{"compound": "quartz (SiO2)", "space_group": "P3221", "system": "substitutional B on the Si site complexed with an interstitial F atom, charge -1, C1 symmetry, local vibrational mode: the 3rd highest of 4, in a phonon gap", "method": "RPBE at r2SCAN's lattice", "remark": "its lab check passed, but had no case like this", "harmonic vibrational wavenumber [1/cm]": 915}
{"compound": "InGaZnO4 (amorphous, low density, 5.53 g/cm³)", "system": "Ga atom (bonded to 4 O; 3.98 Å from the defect) at an O vacancy holding one H (charge +1; as H on metal; the missing O was bonded to 1 In, 1 Ga and 1 Zn; nearest metals Zn at 1.9 Å, In at 2.1 Å, Ga at 2.7 Å, Zn at 3.4 Å and Zn at 3.4 Å)", "method": "r²SCAN", "remark": "such values missed their lab check; a learned potential made the glass; includes a lasting rearrangement of the glass", "⁷¹Ga QCC (C_Q) [MHz]": 17.3, "quadrupolar asymmetry parameter ηQ": 0.65}